{"compound": "InGa3As2Bi2", "space_group": "Amm2, orthorhombic", "method": "PET-MAD-S 1.6 (machine-learned potential)", "compression modulus [GPa]": 48}
{"compound": "CsScSe2", "space_group": "R3m", "method": "N12", "formation energy per atom [eV/atom]": -1.40}
{"compound": "Mg-La-Y compound MgLa3Y2", "space_group": "P4/mmm, tetragonal", "method": "optB88-vdW", "volume per atom [Å^3/atom]": 33.1}
{"compound": "Zn-Ag compound Zn3Ag", "space_group": "P-6m2, hexagonal", "method": "r²SCAN", "e-ph resistivity at 300 K (I ∥ ab) [micro-ohm cm]": 7.215, "phonon contribution to the c-axis resistivity at 300 K [micro-ohm cm]": 5.841, "e-ph coupling constant": 0.389, "electron mean free path at 300 K [nm]": 16.14, "observed": "Ag0.25Zn0.75 (alloy, P63/mmc): electron–phonon coupling constant = 0.312"}